DFT results

According to r²SCAN (VASP, on a learned potential's structure, cutoff ev: 450, mesh ang: 32), the Ir Σ19(331) GB with a loose-site vacancy has a segregation energy per defect of -0.0400 eV and a boundary energy of 2.98 J/m².

At the HSE level, silicon moving by the Si(0)-Si(2+)-O route at the boundary of SiO2 with (110)-oriented silicon (entry 40 of model D, Si-Si length 2.34 Å, Si-O-Si angle 140 deg) at a strain of -0.1% shows a formation energy relative to the atom in crystalline Si of 3.68 eV.

At the HSE level, H hopping along P(for O)-Si⁴⁺-CH2(for O) in amorphous SiO2, model A (around 60: Si-O-Si 133° and 140°) shows a formation energy relative to the atom in crystalline Si of -3.06 eV.

According to r²SCAN (our DFT code, on a learned potential's structure, lead ang: 30, transmission mesh ang: 160), the second structural variant of the Σ5(310) copper grain boundary with oxygen occupying interstice 3 has a specific resistance of 0.777 fΩ m².

At the r²SCAN (our DFT code, on VASP's structure, force limit: 0.01, spin orbit: False) level, Sn for Si in plane 1 (site 2, with 2 Ti and 2 Si as neighbours) at a contact of amorphous Ti0.50Si0.50 on Si, sample 10 shows a segregation energy from the bulk of -0.75 eV and a shift of the electron barrier of 0.000 eV.

At the r²SCAN (our DFT code, on a learned potential's structure, mesh ang: 24, spin orbit: True) level, a Σ11(332) grain boundary in Ir with Cl for its roomy atom and Cl for its tight atom shows a segregation energy per defect of -2.63 eV.

At the RPA (VASP) level, O-covered Co(0001) under a strain of +2% shows a O adsorption energy from 1/2 to 1 ML of -0.8 eV.

According to HSE, As migration along the Si⁰–Si²⁺–O path at the Si(110)/SiO2 interface (model A, entry 66, Si–Si distance 2.34 Å, Si–O–Si angle 151°) has a migration barrier of 1.44 eV.

At the r²SCAN level, a Σ5(310) Cu GB with C_Cu at the compressed site shows an excess volume of 0.454 Å and a specific resistance of 0.705 fΩ m².

At the the mean of r²SCAN and BEEF-vdW level, O adsorbed on the Zr/Nb/Zr(0001) sandwich structure shows a O adsorption energy at 1/4 ML of -6.18 eV and an energy of swapping the top two layers under oxygen of 0.51 eV/atom.

At the CCSD(T) at the basis limit level, H3Si–Br bond activation via Ga(OH) insertion shows a binding energy of the complex of 14.16 kJ/mol, an insertion barrier of 88.47 kJ/mol and a reaction energy of -60.41 kJ/mol.

According to CCSD(T) at the basis limit, H2(H3C)Si–OCH3 has a reaction energy with an F atom of -1.727 eV.